Relaxed structures from a DFT study of these cases:
- a 2-atom Co cluster on bare rutile TiO2(110)
- a single Co adatom on bare rutile TiO2(110)
- a 3-atom Co cluster on bare rutile TiO2(110)
- a 4-atom Co cluster on bare rutile TiO2(110)
- a 5-atom Co cluster on bare rutile TiO2(110)
- a 6-atom Co cluster on bare rutile TiO2(110)

They can include metastable forms and reference structures, such as a clean host or a free molecule. Learned potentials proposed many of the starting structures, and made any amorphous part.

A slab (Co6H12O78Ti36, net moment 10 μB), relaxed in r2SCAN+rVV10 with the first 54 atoms held:
132
Lattice="10.9719 0 0 3.3121 10.4601 0 0 0 28.6" pbc="T T F"
H 0.693 0.504 2
H 3.074 2.247 2
H 5.455 3.991 2
H 7.836 5.734 2
H 10.216 7.477 2
H 12.597 9.221 2
H 6.2 1.511 2.433
O 2.484 1.582 2.391
O 4.865 3.325 2.391
H 8.581 3.255 2.433
H 10.962 4.998 2.433
O 7.245 5.068 2.391
H 2.371 6.741 2.433
O 9.626 6.812 2.391
H 4.751 8.485 2.433
O 12.007 8.555 2.391
H 7.132 10.228 2.433
O 3.415 10.298 2.391
O 6.676 0.872 3.001
O 9.057 2.615 3.001
O 11.438 4.358 3.001
O 2.846 6.102 3.001
O 5.227 7.845 3.001
O 7.608 9.588 3.001
Ti 0 0 4.27
Ti 5.486 0 4.27
O 9.032 0.152 4.27
O 4.321 1.591 4.27
Ti 2.381 1.743 4.27
Ti 7.867 1.743 4.27
O 11.413 1.895 4.27
O 6.701 3.335 4.27
Ti 4.761 3.487 4.27
Ti 10.247 3.487 4.27
O 2.821 3.639 4.27
O 9.082 5.078 4.27
Ti 1.656 5.23 4.27
Ti 7.142 5.23 4.27
O 5.202 5.382 4.27
O 11.463 6.822 4.27
Ti 4.037 6.973 4.27
Ti 9.523 6.973 4.27
O 7.583 7.125 4.27
O 2.871 8.565 4.27
Ti 6.417 8.717 4.27
Ti 11.903 8.717 4.27
O 9.964 8.869 4.27
O 5.252 10.308 4.27
O 6.676 0.872 5.538
O 9.057 2.615 5.538
O 11.438 4.358 5.538
O 2.846 6.102 5.538
O 5.227 7.845 5.538
O 7.608 9.588 5.538
O 2.399 1.733 6.297
O 4.796 3.487 6.299
O 7.147 5.208 6.299
O 9.542 6.965 6.297
O 11.921 8.71 6.3
O 3.329 10.452 6.3
Ti 1.237 0.85 7.446
Ti 10.733 7.811 7.446
O 8.637 0.703 7.539
O 11.02 2.451 7.547
Ti 3.622 2.655 7.46
Ti 8.301 6.07 7.46
O 3.294 7.999 7.549
O 9.562 9.419 7.547
Ti 13.122 9.568 7.473
Ti 6.683 0.84 7.564
O 4.754 1.022 7.553
Ti 9.097 2.594 7.564
O 7.134 2.755 7.59
O 2.413 4.192 7.564
Ti 5.99 4.323 7.576
Ti 11.438 4.353 7.641
O 9.505 4.501 7.553
O 4.8 5.941 7.571
Ti 2.873 6.09 7.641
O 11.883 6.257 7.564
O 7.189 7.689 7.564
Ti 5.243 7.816 7.641
Ti 7.621 9.589 7.64
O 5.674 9.745 7.564
O 2.387 1.723 8.837
O 4.746 3.463 8.82
O 7.182 5.247 8.82
O 9.553 6.971 8.837
O 11.924 8.723 8.851
O 3.314 10.452 8.851
O 6.702 0.785 9.551
O 9.143 2.571 9.551
O 11.421 4.368 9.565
O 2.854 6.132 9.555
O 5.207 7.854 9.555
O 7.613 9.615 9.564
Ti 2.333 1.723 10.611
Ti 9.568 7.022 10.611
Ti 11.957 8.749 10.649
Ti 14.249 10.427 10.649
Ti 7.918 1.685 10.66
O 6.739 3.296 10.716
Ti 4.754 3.487 10.735
Ti 7.155 5.245 10.735
O 2.768 3.583 10.915
O 5.239 5.344 10.921
Ti 12.562 5.281 10.906
O 7.663 7.168 10.916
Ti 6.4 8.803 10.906
O 11.429 1.853 11.025
Ti 10.317 3.455 11.049
O 11.47 6.865 11.002
Ti 4.019 7.01 10.977
O 10.01 8.849 11.025
O 5.22 10.323 11.001
Ti 8.819 10.392 11.049
O 9.034 0.161 11.068
O 4.225 1.554 11.055
O 9.158 5.167 11.055
O 2.881 8.564 11.096
O 11.508 4.347 12.124
O 2.936 5.959 12.117
O 5.347 7.724 12.117
O 7.608 9.527 12.123
O 6.554 1.006 12.165
O 8.976 2.78 12.165
Co 4.83 2.328 12.815
Co 7.106 2.794 12.794
Co 8.238 4.823 12.815
Co 3.308 4.134 12.853
Co 5.703 4.709 12.907
Co 6.974 6.818 12.853

A slab (Co6H12O78Ti36, net moment 10 μB), relaxed in r2SCAN+rVV10 with the first 54 atoms held:
132
Lattice="10.9719 0 0 3.3121 10.4601 0 0 0 28.6" pbc="T T F"
H 0.693 0.504 2
H 3.074 2.247 2
H 5.455 3.991 2
H 7.836 5.734 2
H 10.216 7.477 2
H 12.597 9.221 2
H 6.2 1.511 2.433
O 2.484 1.582 2.391
O 4.865 3.325 2.391
H 8.581 3.255 2.433
H 10.962 4.998 2.433
O 7.245 5.068 2.391
H 2.371 6.741 2.433
O 9.626 6.812 2.391
H 4.751 8.485 2.433
O 12.007 8.555 2.391
H 7.132 10.228 2.433
O 3.415 10.298 2.391
O 6.676 0.872 3.001
O 9.057 2.615 3.001
O 11.438 4.358 3.001
O 2.846 6.102 3.001
O 5.227 7.845 3.001
O 7.608 9.588 3.001
Ti 0 0 4.27
Ti 5.486 0 4.27
O 9.032 0.152 4.27
O 4.321 1.591 4.27
Ti 2.381 1.743 4.27
Ti 7.867 1.743 4.27
O 11.413 1.895 4.27
O 6.701 3.335 4.27
Ti 4.761 3.487 4.27
Ti 10.247 3.487 4.27
O 2.821 3.639 4.27
O 9.082 5.078 4.27
Ti 1.656 5.23 4.27
Ti 7.142 5.23 4.27
O 5.202 5.382 4.27
O 11.463 6.822 4.27
Ti 4.037 6.973 4.27
Ti 9.523 6.973 4.27
O 7.583 7.125 4.27
O 2.871 8.565 4.27
Ti 6.417 8.717 4.27
Ti 11.903 8.717 4.27
O 9.964 8.869 4.27
O 5.252 10.308 4.27
O 6.676 0.872 5.538
O 9.057 2.615 5.538
O 11.438 4.358 5.538
O 2.846 6.102 5.538
O 5.227 7.845 5.538
O 7.608 9.588 5.538
O 2.393 1.734 6.294
O 4.809 3.501 6.3
O 7.13 5.201 6.301
O 9.543 6.97 6.295
O 11.918 8.71 6.308
O 3.328 10.456 6.308
Ti 1.244 0.871 7.445
Ti 10.717 7.803 7.445
O 8.636 0.701 7.541
O 4.749 1.014 7.543
O 11.021 2.449 7.549
Ti 3.648 2.658 7.451
O 9.512 4.501 7.543
Ti 8.28 6.061 7.452
O 3.288 8.005 7.545
O 9.563 9.417 7.549
Ti 13.121 9.569 7.461
Ti 6.698 0.842 7.573
Ti 9.091 2.607 7.574
O 7.134 2.754 7.597
O 2.413 4.198 7.551
Ti 5.984 4.332 7.632
Ti 11.447 4.353 7.611
O 4.796 5.948 7.601
Ti 2.869 6.092 7.638
O 11.872 6.255 7.554
O 7.182 7.691 7.552
Ti 5.241 7.834 7.639
Ti 7.623 9.592 7.611
O 5.678 9.754 7.555
O 2.387 1.728 8.847
O 4.718 3.432 8.809
O 7.221 5.264 8.809
O 9.549 6.971 8.847
O 11.92 8.715 8.868
O 3.321 10.453 8.868
O 6.7 0.788 9.547
O 9.14 2.574 9.547
O 2.793 6.153 9.546
O 5.203 7.92 9.546
O 11.441 4.36 9.561
O 7.615 9.595 9.561
Ti 2.375 1.749 10.617
O 6.722 3.318 10.591
O 5.19 5.411 10.588
Ti 9.531 6.989 10.617
Ti 11.928 8.728 10.644
Ti 14.278 10.448 10.644
Ti 7.864 1.759 10.695
Ti 4.784 3.545 10.768
Ti 7.091 5.235 10.768
Ti 12.556 5.256 10.915
Ti 4.052 6.965 10.922
Ti 6.426 8.802 10.916
O 9.057 0.13 11.004
O 4.248 1.564 11.039
O 11.43 1.837 11.015
Ti 10.312 3.457 11.006
O 2.769 3.577 10.97
O 9.141 5.148 11.039
O 11.473 6.879 11.022
O 7.669 7.165 10.97
O 2.86 8.592 11.035
O 10.025 8.843 11.015
O 5.206 10.324 11.021
Ti 8.818 10.398 11.005
O 11.459 4.361 12.1
O 2.962 5.951 12.104
O 5.347 7.697 12.104
O 7.61 9.577 12.1
O 6.593 0.975 12.155
O 8.994 2.734 12.155
Co 4.977 2.293 12.774
Co 8.226 4.672 12.773
Co 3.634 4.302 12.906
Co 6.716 6.559 12.907
Co 7.298 2.532 13.134
Co 5.953 4.368 13.307

A slab (Co6H12O78Ti36, net moment 10.5 μB), relaxed in r2SCAN+rVV10 with the first 54 atoms held:
132
Lattice="10.9719 0 0 3.3121 10.4601 0 0 0 28.6" pbc="T T F"
H 0.693 0.504 2
H 3.074 2.247 2
H 5.455 3.991 2
H 7.836 5.734 2
H 10.216 7.477 2
H 12.597 9.221 2
H 6.2 1.511 2.433
O 2.484 1.582 2.391
O 4.865 3.325 2.391
H 8.581 3.255 2.433
H 10.962 4.998 2.433
O 7.245 5.068 2.391
H 2.371 6.741 2.433
O 9.626 6.812 2.391
H 4.751 8.485 2.433
O 12.007 8.555 2.391
H 7.132 10.228 2.433
O 3.415 10.298 2.391
O 6.676 0.872 3.001
O 9.057 2.615 3.001
O 11.438 4.358 3.001
O 2.846 6.102 3.001
O 5.227 7.845 3.001
O 7.608 9.588 3.001
Ti 0 0 4.27
Ti 5.486 0 4.27
O 9.032 0.152 4.27
O 4.321 1.591 4.27
Ti 2.381 1.743 4.27
Ti 7.867 1.743 4.27
O 11.413 1.895 4.27
O 6.701 3.335 4.27
Ti 4.761 3.487 4.27
Ti 10.247 3.487 4.27
O 2.821 3.639 4.27
O 9.082 5.078 4.27
Ti 1.656 5.23 4.27
Ti 7.142 5.23 4.27
O 5.202 5.382 4.27
O 11.463 6.822 4.27
Ti 4.037 6.973 4.27
Ti 9.523 6.973 4.27
O 7.583 7.125 4.27
O 2.871 8.565 4.27
Ti 6.417 8.717 4.27
Ti 11.903 8.717 4.27
O 9.964 8.869 4.27
O 5.252 10.308 4.27
O 6.676 0.872 5.538
O 9.057 2.615 5.538
O 11.438 4.358 5.538
O 2.846 6.102 5.538
O 5.227 7.845 5.538
O 7.608 9.588 5.538
O 2.4 1.731 6.297
O 4.797 3.487 6.298
O 7.147 5.207 6.298
O 9.544 6.963 6.297
O 11.921 8.708 6.3
O 3.33 10.452 6.299
Ti 1.229 0.854 7.447
Ti 10.732 7.818 7.447
O 8.64 0.698 7.535
O 11.024 2.445 7.544
Ti 3.619 2.653 7.46
Ti 8.301 6.074 7.46
O 3.291 8.003 7.546
O 9.567 9.413 7.544
Ti 13.118 9.572 7.475
Ti 6.682 0.843 7.555
O 4.753 1.026 7.551
Ti 9.095 2.6 7.555
O 7.131 2.758 7.587
O 2.419 4.188 7.558
Ti 5.985 4.33 7.569
Ti 11.44 4.354 7.635
O 9.501 4.503 7.551
O 4.805 5.934 7.568
Ti 2.869 6.092 7.632
O 11.881 6.26 7.561
O 7.191 7.682 7.558
Ti 5.24 7.823 7.632
Ti 7.62 9.59 7.635
O 5.671 9.747 7.561
O 2.388 1.724 8.833
O 4.747 3.463 8.819
O 7.182 5.246 8.819
O 9.552 6.97 8.833
O 11.928 8.723 8.848
O 3.311 10.448 8.848
O 6.709 0.786 9.544
O 9.14 2.565 9.544
O 11.424 4.368 9.559
O 2.851 6.134 9.55
O 5.206 7.858 9.551
O 7.613 9.611 9.559
Ti 2.332 1.722 10.607
Ti 7.917 1.686 10.647
Ti 9.57 7.022 10.607
O 6.739 3.295 10.715
Ti 4.753 3.486 10.73
Ti 7.157 5.246 10.73
Ti 11.965 8.756 10.65
Ti 14.24 10.421 10.651
O 2.767 3.581 10.915
O 5.24 5.342 10.916
Ti 12.562 5.285 10.896
O 7.666 7.168 10.916
Ti 6.396 8.804 10.896
O 4.225 1.554 11.044
O 11.432 1.852 11.023
Ti 10.321 3.455 11.048
O 9.157 5.165 11.044
O 11.465 6.864 10.998
Ti 4.022 7.005 10.974
O 10.01 8.845 11.023
O 5.222 10.327 10.998
Ti 8.817 10.389 11.048
O 9.032 0.163 11.08
O 2.881 8.563 11.109
O 11.505 4.35 12.117
O 2.936 5.957 12.11
O 5.349 7.723 12.111
O 7.607 9.53 12.117
O 6.55 1.003 12.163
O 8.981 2.783 12.163
Co 4.837 2.322 12.809
Co 7.112 2.786 12.798
Co 8.241 4.814 12.809
Co 3.316 4.131 12.851
Co 5.711 4.697 12.901
Co 6.975 6.81 12.852

A slab (Co6H12O78Ti36, net moment 11.2 μB), relaxed in r2SCAN+rVV10 with the first 54 atoms held:
132
Lattice="10.9719 0 0 3.3121 10.4601 0 0 0 28.6" pbc="T T F"
H 0.693 0.504 2
H 3.074 2.247 2
H 5.455 3.991 2
H 7.836 5.734 2
H 10.216 7.477 2
H 12.597 9.221 2
H 6.2 1.511 2.433
O 2.484 1.582 2.391
O 4.865 3.325 2.391
H 8.581 3.255 2.433
H 10.962 4.998 2.433
O 7.245 5.068 2.391
H 2.371 6.741 2.433
O 9.626 6.812 2.391
H 4.751 8.485 2.433
O 12.007 8.555 2.391
H 7.132 10.228 2.433
O 3.415 10.298 2.391
O 6.676 0.872 3.001
O 9.057 2.615 3.001
O 11.438 4.358 3.001
O 2.846 6.102 3.001
O 5.227 7.845 3.001
O 7.608 9.588 3.001
Ti 0 0 4.27
Ti 5.486 0 4.27
O 9.032 0.152 4.27
O 4.321 1.591 4.27
Ti 2.381 1.743 4.27
Ti 7.867 1.743 4.27
O 11.413 1.895 4.27
O 6.701 3.335 4.27
Ti 4.761 3.487 4.27
Ti 10.247 3.487 4.27
O 2.821 3.639 4.27
O 9.082 5.078 4.27
Ti 1.656 5.23 4.27
Ti 7.142 5.23 4.27
O 5.202 5.382 4.27
O 11.463 6.822 4.27
Ti 4.037 6.973 4.27
Ti 9.523 6.973 4.27
O 7.583 7.125 4.27
O 2.871 8.565 4.27
Ti 6.417 8.717 4.27
Ti 11.903 8.717 4.27
O 9.964 8.869 4.27
O 5.252 10.308 4.27
O 6.676 0.872 5.538
O 9.057 2.615 5.538
O 11.438 4.358 5.538
O 2.846 6.102 5.538
O 5.227 7.845 5.538
O 7.608 9.588 5.538
O 2.406 1.736 6.301
O 4.799 3.489 6.312
O 7.151 5.211 6.32
O 9.53 6.953 6.307
O 11.922 8.704 6.304
O 3.33 10.447 6.306
Ti 1.222 0.873 7.45
Ti 10.708 7.821 7.435
O 8.641 0.692 7.535
O 11.025 2.44 7.539
Ti 3.624 2.634 7.453
Ti 8.308 6.063 7.509
O 3.286 8.004 7.547
O 9.568 9.412 7.549
Ti 13.109 9.579 7.466
O 5.673 9.749 7.55
Ti 6.684 0.855 7.568
O 4.748 1.026 7.568
Ti 9.081 2.606 7.554
O 7.127 2.761 7.585
O 2.43 4.191 7.556
Ti 5.988 4.364 7.569
O 9.507 4.506 7.573
O 4.802 5.936 7.574
Ti 2.85 6.09 7.568
O 11.879 6.255 7.56
O 7.184 7.678 7.561
Ti 5.245 7.845 7.554
Ti 11.452 4.349 7.667
Ti 7.622 9.581 7.667
O 2.381 1.729 8.846
O 4.748 3.462 8.849
O 9.553 6.98 8.849
O 7.175 5.239 8.864
O 11.917 8.711 8.856
O 3.327 10.455 8.854
O 6.717 0.804 9.543
O 9.127 2.559 9.523
O 2.82 6.126 9.543
O 5.221 7.894 9.523
O 11.462 4.327 9.573
O 7.611 9.586 9.573
Ti 2.385 1.725 10.624
Ti 9.57 6.986 10.627
Ti 11.91 8.7 10.636
Ti 3.337 10.457 10.639
Ti 7.953 1.655 10.701
Ti 4.713 3.429 10.691
Ti 3.999 7.053 10.7
O 6.67 3.288 10.82
Ti 7.106 5.183 10.794
O 5.169 5.337 10.824
O 9.086 0.116 11.009
O 4.276 1.568 10.976
O 11.427 1.834 11.031
Ti 10.341 3.469 10.96
O 2.808 3.574 10.983
O 9.15 5.132 10.97
O 11.486 6.858 11.012
O 7.677 7.145 10.973
O 2.875 8.597 11.004
Ti 6.45 8.782 10.959
O 10.027 8.85 11.018
O 5.219 10.311 11.025
Ti 1.683 5.241 11.059
Ti 8.838 10.453 11.058
O 6.678 0.982 12.101
O 8.929 2.746 12.095
O 11.437 4.356 12.123
O 2.972 6.043 12.101
O 5.334 7.656 12.095
O 7.626 9.562 12.123
Co 6.837 2.825 12.82
Co 8.483 4.559 12.794
Co 4.778 5.641 12.822
Co 6.929 6.682 12.794
Co 4.708 3.428 13.609
Co 6.601 4.812 14.047

A slab (Co6H12O78Ti36, net moment 10.6 μB), relaxed in PBEsol with the first 54 atoms held:
132
Lattice="10.9719 0 0 3.3121 10.4601 0 0 0 28.6" pbc="T T F"
H 0.693 0.504 2
H 3.074 2.247 2
H 5.455 3.991 2
H 7.836 5.734 2
H 10.216 7.477 2
H 12.597 9.221 2
H 6.2 1.511 2.433
O 2.484 1.582 2.391
O 4.865 3.325 2.391
H 8.581 3.255 2.433
H 10.962 4.998 2.433
O 7.245 5.068 2.391
H 2.371 6.741 2.433
O 9.626 6.812 2.391
H 4.751 8.485 2.433
O 12.007 8.555 2.391
H 7.132 10.228 2.433
O 3.415 10.298 2.391
O 6.676 0.872 3.001
O 9.057 2.615 3.001
O 11.438 4.358 3.001
O 2.846 6.102 3.001
O 5.227 7.845 3.001
O 7.608 9.588 3.001
Ti 0 0 4.27
Ti 5.486 0 4.27
O 9.032 0.152 4.27
O 4.321 1.591 4.27
Ti 2.381 1.743 4.27
Ti 7.867 1.743 4.27
O 11.413 1.895 4.27
O 6.701 3.335 4.27
Ti 4.761 3.487 4.27
Ti 10.247 3.487 4.27
O 2.821 3.639 4.27
O 9.082 5.078 4.27
Ti 1.656 5.23 4.27
Ti 7.142 5.23 4.27
O 5.202 5.382 4.27
O 11.463 6.822 4.27
Ti 4.037 6.973 4.27
Ti 9.523 6.973 4.27
O 7.583 7.125 4.27
O 2.871 8.565 4.27
Ti 6.417 8.717 4.27
Ti 11.903 8.717 4.27
O 9.964 8.869 4.27
O 5.252 10.308 4.27
O 6.676 0.872 5.538
O 9.057 2.615 5.538
O 11.438 4.358 5.538
O 2.846 6.102 5.538
O 5.227 7.845 5.538
O 7.608 9.588 5.538
O 2.398 1.732 6.302
O 4.8 3.493 6.297
O 7.142 5.207 6.297
O 9.544 6.966 6.303
O 11.921 8.71 6.314
O 3.329 10.453 6.313
Ti 1.252 0.859 7.447
Ti 10.723 7.797 7.447
O 8.642 0.696 7.542
O 4.754 1.026 7.546
Ti 3.641 2.657 7.462
O 9.501 4.502 7.546
Ti 8.291 6.058 7.463
Ti 13.125 9.564 7.465
Ti 6.688 0.837 7.556
O 11.024 2.446 7.551
Ti 9.098 2.596 7.555
O 7.133 2.757 7.583
O 2.415 4.19 7.559
Ti 5.99 4.324 7.58
Ti 11.443 4.35 7.649
O 4.802 5.94 7.575
Ti 2.872 6.085 7.646
O 11.88 6.262 7.561
O 7.191 7.687 7.56
Ti 5.246 7.821 7.646
O 3.288 8.007 7.554
O 9.567 9.414 7.552
Ti 7.625 9.587 7.648
O 5.67 9.749 7.562
O 2.388 1.723 8.848
O 4.744 3.458 8.803
O 7.189 5.249 8.803
O 9.554 6.97 8.848
O 11.922 8.72 8.867
O 3.317 10.453 8.867
O 6.705 0.79 9.54
O 9.138 2.571 9.539
O 11.418 4.373 9.56
O 2.842 6.133 9.551
O 5.209 7.866 9.552
O 7.61 9.619 9.56
Ti 2.34 1.726 10.624
Ti 9.565 7.017 10.624
Ti 11.921 8.725 10.646
Ti 3.311 10.455 10.646
Ti 7.918 1.687 10.664
O 6.739 3.297 10.687
Ti 4.757 3.49 10.739
Ti 7.152 5.245 10.739
O 2.739 3.577 10.939
Ti 12.566 5.254 10.932
O 5.219 5.371 10.856
O 7.678 7.194 10.94
Ti 6.427 8.793 10.932
O 9.059 0.129 11.02
O 11.405 1.835 11.032
Ti 10.286 3.465 11.041
O 11.486 6.892 11.02
Ti 4.018 7.013 10.957
O 10.036 8.867 11.032
O 5.19 10.316 11.02
Ti 8.82 10.426 11.041
O 4.201 1.545 11.071
O 9.175 5.187 11.072
O 2.858 8.596 11.06
O 6.576 1.038 12.138
O 8.941 2.769 12.136
O 11.473 4.348 12.113
O 2.942 5.959 12.112
O 5.346 7.72 12.112
O 7.619 9.561 12.112
Co 7.038 2.888 12.717
Co 4.814 2.365 12.771
Co 3.443 4.164 12.784
Co 5.686 4.734 12.752
Co 8.207 4.85 12.771
Co 6.906 6.699 12.785

A slab (Co6H12O78Ti36, net moment 10.7 μB), relaxed in rev-vdW-DF2 with the first 54 atoms held:
132
Lattice="10.9719 0 0 3.3121 10.4601 0 0 0 28.6" pbc="T T F"
H 0.693 0.504 2
H 3.074 2.247 2
H 5.455 3.991 2
H 7.836 5.734 2
H 10.216 7.477 2
H 12.597 9.221 2
H 6.2 1.511 2.433
O 2.484 1.582 2.391
O 4.865 3.325 2.391
H 8.581 3.255 2.433
H 10.962 4.998 2.433
O 7.245 5.068 2.391
H 2.371 6.741 2.433
O 9.626 6.812 2.391
H 4.751 8.485 2.433
O 12.007 8.555 2.391
H 7.132 10.228 2.433
O 3.415 10.298 2.391
O 6.676 0.872 3.001
O 9.057 2.615 3.001
O 11.438 4.358 3.001
O 2.846 6.102 3.001
O 5.227 7.845 3.001
O 7.608 9.588 3.001
Ti 0 0 4.27
Ti 5.486 0 4.27
O 9.032 0.152 4.27
O 4.321 1.591 4.27
Ti 2.381 1.743 4.27
Ti 7.867 1.743 4.27
O 11.413 1.895 4.27
O 6.701 3.335 4.27
Ti 4.761 3.487 4.27
Ti 10.247 3.487 4.27
O 2.821 3.639 4.27
O 9.082 5.078 4.27
Ti 1.656 5.23 4.27
Ti 7.142 5.23 4.27
O 5.202 5.382 4.27
O 11.463 6.822 4.27
Ti 4.037 6.973 4.27
Ti 9.523 6.973 4.27
O 7.583 7.125 4.27
O 2.871 8.565 4.27
Ti 6.417 8.717 4.27
Ti 11.903 8.717 4.27
O 9.964 8.869 4.27
O 5.252 10.308 4.27
O 6.676 0.872 5.538
O 9.057 2.615 5.538
O 11.438 4.358 5.538
O 2.846 6.102 5.538
O 5.227 7.845 5.538
O 7.608 9.588 5.538
O 2.403 1.732 6.314
O 4.8 3.491 6.315
O 7.143 5.207 6.316
O 9.542 6.961 6.314
O 11.923 8.707 6.323
O 3.33 10.449 6.323
Ti 1.239 0.878 7.462
Ti 3.631 2.671 7.491
Ti 8.28 6.072 7.492
Ti 10.709 7.815 7.463
Ti 13.11 9.584 7.487
O 8.644 0.692 7.559
Ti 6.677 0.852 7.576
O 4.753 1.026 7.567
O 11.026 2.442 7.569
Ti 9.086 2.611 7.576
O 7.132 2.757 7.6
O 2.417 4.188 7.582
Ti 5.974 4.346 7.61
O 9.502 4.503 7.567
O 4.804 5.936 7.598
O 11.879 6.262 7.582
O 7.192 7.684 7.582
O 3.288 8.006 7.574
O 9.569 9.411 7.569
O 5.67 9.75 7.582
Ti 11.439 4.36 7.68
Ti 2.861 6.1 7.673
Ti 5.235 7.835 7.674
Ti 7.615 9.594 7.68
O 2.39 1.72 8.881
O 4.747 3.457 8.853
O 7.189 5.245 8.853
O 9.555 6.967 8.881
O 11.922 8.717 8.9
O 3.319 10.452 8.9
O 6.703 0.795 9.572
O 9.133 2.574 9.571
O 11.42 4.373 9.597
O 2.84 6.132 9.589
O 5.21 7.868 9.59
O 7.609 9.617 9.597
Ti 2.345 1.727 10.662
Ti 7.916 1.688 10.709
Ti 9.561 7.012 10.662
Ti 11.923 8.723 10.686
Ti 3.313 10.452 10.686
O 6.738 3.297 10.762
Ti 4.757 3.487 10.8
Ti 7.155 5.243 10.8
O 5.219 5.371 10.922
O 2.748 3.583 10.988
Ti 12.566 5.252 10.979
Ti 4.02 7.008 11.009
O 7.67 7.187 10.989
Ti 6.427 8.791 10.979
O 9.059 0.127 11.063
O 4.213 1.547 11.12
O 11.411 1.836 11.074
Ti 10.284 3.459 11.096
O 9.168 5.176 11.12
O 11.483 6.885 11.069
O 2.86 8.592 11.107
O 10.032 8.862 11.074
O 5.197 10.317 11.069
Ti 8.826 10.425 11.096
O 6.601 1.018 12.191
O 8.952 2.739 12.19
O 11.472 4.346 12.177
O 2.934 5.969 12.174
O 5.339 7.73 12.175
O 7.621 9.56 12.177
Co 7.043 2.881 12.845
Co 4.785 2.361 12.877
Co 3.418 4.17 12.909
Co 5.685 4.735 12.868
Co 8.219 4.876 12.877
Co 6.907 6.725 12.91

A slab (Co6H12O78Ti36, net moment 10.3 μB), relaxed in PBEsol with the first 54 atoms held:
132
Lattice="10.9719 0 0 3.3121 10.4601 0 0 0 28.6" pbc="T T F"
H 0.693 0.504 2
H 3.074 2.247 2
H 5.455 3.991 2
H 7.836 5.734 2
H 10.216 7.477 2
H 12.597 9.221 2
H 6.2 1.511 2.433
O 2.484 1.582 2.391
O 4.865 3.325 2.391
H 8.581 3.255 2.433
H 10.962 4.998 2.433
O 7.245 5.068 2.391
H 2.371 6.741 2.433
O 9.626 6.812 2.391
H 4.751 8.485 2.433
O 12.007 8.555 2.391
H 7.132 10.228 2.433
O 3.415 10.298 2.391
O 6.676 0.872 3.001
O 9.057 2.615 3.001
O 11.438 4.358 3.001
O 2.846 6.102 3.001
O 5.227 7.845 3.001
O 7.608 9.588 3.001
Ti 0 0 4.27
Ti 5.486 0 4.27
O 9.032 0.152 4.27
O 4.321 1.591 4.27
Ti 2.381 1.743 4.27
Ti 7.867 1.743 4.27
O 11.413 1.895 4.27
O 6.701 3.335 4.27
Ti 4.761 3.487 4.27
Ti 10.247 3.487 4.27
O 2.821 3.639 4.27
O 9.082 5.078 4.27
Ti 1.656 5.23 4.27
Ti 7.142 5.23 4.27
O 5.202 5.382 4.27
O 11.463 6.822 4.27
Ti 4.037 6.973 4.27
Ti 9.523 6.973 4.27
O 7.583 7.125 4.27
O 2.871 8.565 4.27
Ti 6.417 8.717 4.27
Ti 11.903 8.717 4.27
O 9.964 8.869 4.27
O 5.252 10.308 4.27
O 6.676 0.872 5.538
O 9.057 2.615 5.538
O 11.438 4.358 5.538
O 2.846 6.102 5.538
O 5.227 7.845 5.538
O 7.608 9.588 5.538
O 2.404 1.731 6.289
O 4.811 3.496 6.297
O 7.146 5.206 6.31
O 9.542 6.96 6.309
O 11.919 8.701 6.316
O 3.324 10.441 6.307
Ti 1.233 0.883 7.429
Ti 3.651 2.655 7.449
O 8.647 0.693 7.534
O 11.026 2.442 7.533
O 2.425 4.195 7.548
Ti 8.291 6.051 7.484
O 7.189 7.682 7.542
Ti 10.699 7.817 7.451
O 3.29 8.008 7.547
O 9.569 9.407 7.542
Ti 13.107 9.578 7.465
O 5.676 9.748 7.547
Ti 6.696 0.856 7.646
O 4.751 1.019 7.561
Ti 9.081 2.608 7.607
O 7.131 2.758 7.592
Ti 5.978 4.358 7.607
Ti 11.457 4.355 7.638
O 9.513 4.508 7.554
O 4.801 5.939 7.58
Ti 2.854 6.102 7.647
O 11.876 6.256 7.555
Ti 5.247 7.844 7.607
Ti 7.627 9.583 7.638
O 2.363 1.715 8.809
O 4.741 3.455 8.797
O 7.199 5.254 8.831
O 9.551 6.977 8.869
O 11.922 8.713 8.87
O 3.318 10.448 8.858
O 6.746 0.775 9.54
O 9.127 2.574 9.52
O 11.455 4.361 9.547
O 2.8 6.162 9.54
O 5.235 7.888 9.521
O 7.641 9.568 9.547
Ti 2.36 1.706 10.585
Ti 9.565 6.982 10.65
Ti 3.325 10.447 10.638
O 6.679 3.263 10.651
Ti 4.674 3.398 10.721
O 5.15 5.351 10.655
Ti 11.924 8.709 10.65
Ti 7.984 1.744 10.842
Ti 7.09 5.169 10.79
Ti 4.096 7.054 10.844
O 4.228 1.535 10.869
O 2.764 3.536 10.876
Ti 5.566 0.028 11.013
O 9.078 0.113 11.034
O 11.42 1.826 11.002
Ti 10.384 3.527 10.954
O 9.161 5.147 11.047
Ti 1.731 5.267 11.014
O 11.5 6.872 11.04
O 2.871 8.589 11.029
Ti 6.519 8.805 10.953
O 10.046 8.858 11.044
O 5.211 10.305 10.996
O 7.695 7.148 11.051
O 6.603 1.117 12.096
O 9.01 2.751 12.087
O 11.508 4.357 12.091
O 3.081 5.928 12.098
O 5.365 7.73 12.088
O 7.649 9.628 12.091
Co 6.324 3.067 12.596
Co 4.854 5.071 12.598
Co 8.225 4.43 12.74
Co 6.727 6.473 12.741
Co 4.701 3.416 14.063
Co 6.535 4.761 14.188
